Simulation summary

## trigonal K3Nb3O6(BO3)2 (P31m, #157)
r²SCAN results
formation energy: -2.75 eV/atom

## beta-Ta2N
r²SCAN results
average linear TEC at T = 1000 K: 6.2 ppm/°C
average linear TEC at T = 1300 K: 6.3 ppm/°C

## orthorhombic AlTaO4 (Pnc2, #30), hole transport
r2SCAN with spin–orbit coupling results
thermoelectric power (TEP) at 600 K with doping of 1e+18 per cubic centimetre: 720 μV/K
thermoelectric power (TEP) at 600 K with doping of 1e+19 per cubic centimetre: 522 μV/K
thermoelectric power (TEP) at 600 K with doping of 1e+20 per cubic centimetre: 325 μV/K
thermoelectric power (TEP) at 600 K with doping of 1e+21 per cubic centimetre: 143 μV/K

## CdIn4As4Se (R3m)
r2SCAN+rVV10 results
average on-site force constant of Cd: 85 N/m
average on-site force constant of In: 134 N/m
average on-site force constant of As: 151 N/m
average on-site force constant of Se: 112 N/m